[r²SCAN+rVV10] WMo3S2Te6 in Imm2: unit-cell edge length a = 3.440 Å, unit-cell edge length b = 28.25 Å, c-axis length = 5.934 Å
[r²SCAN+D3(BJ)] tetragonal Cu2YSb2S2O4 in I4/mmm: unit-cell edge length a = 3.741 Å, c-axis length = 23.38 Å
[r2SCAN] orthorhombic lithium oxide in Pnma, rhenium dopant on a lithium site (3-fold site), Re doping level: 6.25%: unit-cell edge length a = 5.089 Å, unit-cell edge length b = 3.194 Å, c-axis length = 5.916 Å, average nearest-neighbor distance at the 3-coordinate dopant site = 2.312 Å, change in average atomic volume = 5.881 %
[r2SCAN] tetragonal Ga2ZnRh4Mg in P4/mmm, cobalt dopant on a zinc site, 1 out of 4: unit-cell edge length a = 4.252 Å, c-axis length = 6.008 Å, average nearest-neighbor distance at the 8-coordinate dopant site = 2.574 Å, change in average atomic volume = -0.121 %
[PBEsol] triclinic SnZnZrMg in P-1: unit-cell edge length a = 4.147 Å, unit-cell edge length b = 4.247 Å, c-axis length = 4.340 Å, density = 6.509 g cm⁻³, mean distance to the closest neighbouring atom = 2.967 Å, average nearest-neighbor distance around Zr (CN = 12) = 3.002 Å
[r2SCAN] La2SeS in P4/mmm, Cl substituting for S, 1 in 8: unit-cell edge length a = 4.247 Å, c-axis length = 6.007 Å, average nearest-neighbor distance at the 6-coordinate dopant site = 3.121 Å, change in average atomic volume = 0.165 %
[r²SCAN+rVV10] 1T-palladium diselenide in P-3m1, nickel dopant on a palladium site, 1 out of 9: unit-cell edge length a = 3.727 Å, c-axis length = 4.924 Å, average nearest-neighbor distance at the 6-coordinate dopant site = 2.409 Å, change in average atomic volume = -0.952 %
[r2SCAN] tetragonal Zn2Ca2Sr in P4/mbm, cadmium dopant on a zinc site, 1 out of 12: unit-cell edge length a = 8.231 Å, c-axis length = 4.537 Å, average distance from the impurity site to its closest neighbour = 2.759 Å, change in average atomic volume = 0.938 %
[r2SCAN] rhombohedral BiYMg2O6 in R3, tin dopant on a bismuth site, 1 out of 4: unit-cell edge length a = 5.391 Å, c-axis length = 14.43 Å, average nearest-neighbor distance at the 6-coordinate dopant site = 2.089 Å, change in average atomic volume = -0.667 %
[r2SCAN] brownmillerite-type AlMnCa2O5, chlorine dopant on an oxygen site (next to 2 Al), 1 out of 20: unit-cell edge length a = 15.15 Å, unit-cell edge length b = 5.542 Å, c-axis length = 5.368 Å, average nearest-neighbor distance at the 2-coordinate dopant site = 2.342 Å, change in average atomic volume = 5.160 %
[r2SCAN] monoclinic Co4Si5 in P21/m, manganese dopant on a cobalt site (site 2 of 4), 1 out of 16: unit-cell edge length a = 5.573 Å, unit-cell edge length b = 3.340 Å, c-axis length = 11.71 Å, average nearest-neighbor distance at the 7-coordinate dopant site = 2.392 Å, change in average atomic volume = 0.470 %
[r2SCAN] monoclinic Ti2WSiC4 in Pm, boron dopant on a carbon site (next to 1 Si, 2 Ti and 1 W), 1 out of 16: unit-cell edge length a = 5.743 Å, unit-cell edge length b = 3.233 Å, c-axis length = 10.71 Å, average nearest-neighbor distance at the 4-coordinate dopant site = 2.086 Å, change in average atomic volume = 0.677 %
[r2SCAN] SrMg4Pd2 in P42/mnm: unit-cell edge length a = 8.330 Å, c-axis length = 4.415 Å
[PBEsol] tetragonal Ga4Mn2Sc in I4/mmm, niobium dopant on a scandium site, 1 out of 4: unit-cell edge length a = 6.304 Å, c-axis length = 5.101 Å, average nearest-neighbor distance at the 4-coordinate dopant site = 2.633 Å, change in average atomic volume = -0.595 %
[r2SCAN] D019 trititanium aluminide: unit-cell edge length a = 5.749 Å, c-axis length = 4.629 Å; vs measured: a = 5.78, c = 4.647 Å (α2 (D0_19))
[r2SCAN] Ta2IrNiSi4 in Pm: unit-cell edge length a = 5.963 Å, unit-cell edge length b = 2.911 Å, c-axis length = 6.631 Å, density = 10.46 g cm⁻³, mean distance to the closest neighbouring atom = 2.443 Å, average nearest-neighbor distance around Ir (CN = 6) = 2.470 Å
[r2SCAN] tetragonal indium monotelluride, calcium dopant on an indium site (10-fold site), 1 out of 16: unit-cell edge length a = 8.461 Å, c-axis length = 7.286 Å, change in average atomic volume = -2.226 %
[r2SCAN] Ti4GeN2 in Cmcm: unit-cell edge length a = 3.185 Å, unit-cell edge length b = 10.19 Å, c-axis length = 10.62 Å
[PBEsol] Ti2O3, (11-20) film, about 8 Å thick: unit-cell edge length a = 5.464 Å, unit-cell edge length b = 7.433 Å, mean distance to the closest neighbouring atom = 1.935 Å, z_max − z_min of the atomic positions = 6.755 Å
[r2SCAN] Ti3WGe4Si4 in P2, Nb substituting for Ti (next to 6 Ge, 4 Si, 2 Ti and 2 W), 1 in 6: unit-cell edge length a = 6.040 Å, unit-cell edge length b = 4.838 Å, c-axis length = 6.058 Å, average nearest-neighbor distance at the 14-coordinate dopant site = 2.896 Å, change in average atomic volume = 0.539 %
[r2SCAN] hexagonal Al3Ir in P63/mmc, platinum dopant on an iridium site, Pt doping level: 25%: unit-cell edge length a = 4.286 Å, c-axis length = 7.716 Å, average nearest-neighbor distance at the 11-coordinate dopant site = 2.688 Å, change in average atomic volume = 0.340 %
[r2SCAN] Sc5MoN6 in C2/m, F substituting for N (site 2 of 2), 1 in 18: unit-cell edge length a = 5.453 Å, unit-cell edge length b = 9.457 Å, c-axis length = 5.455 Å, average nearest-neighbor distance at the 6-coordinate dopant site = 2.371 Å, change in average atomic volume = 0.878 %
[r2SCAN] monoclinic Ru6TiSi5 in C2/m: unit-cell edge length a = 4.146 Å, unit-cell edge length b = 12.47 Å, c-axis length = 5.865 Å
[r2SCAN] orthorhombic CuSrO2, zirconium dopant on a copper site, 1 out of 8: unit-cell edge length a = 3.580 Å, unit-cell edge length b = 16.32 Å, c-axis length = 4.002 Å, average nearest-neighbor distance at the 4-coordinate dopant site = 2.046 Å, change in average atomic volume = 2.165 %